DFT results

Compound & Space group & System & Theory & Isotropic ¹³C hyperfine coupling constant [MHz] & ¹³C anisotropic hyperfine parameter b (A∥ = a + 2b) [MHz] & Voronoi spin population of the atom [electrons] \\
\hline
4H-SiC & P6$_3$mc, No. 186 & complex formed by a C interstitial and Mg at the Si position, 4H polytype, charge +1, spin 1/2, on the quasi-cubic site of Si, about Cs symmetry, nucleus: C with 1 C at 1.52 Å and 3 Si at 1.91 to 1.95 Å, 1.52 Å from the atom with the most spin & DD-PBE0 on HSE06 geometries & -2.03 & 7.29 & 0.068 \\
cubic diamond (C) & - & substitutional Au, charge -2, spin 1/2, about Cs symmetry, nucleus: C with 4 C at 1.52 to 1.55 Å, 5.35 Å from the atom with the most spin, mean of 2 alike & PBEsol on HSE06 geometries & 28.5 & 1.92 & 0.017 \\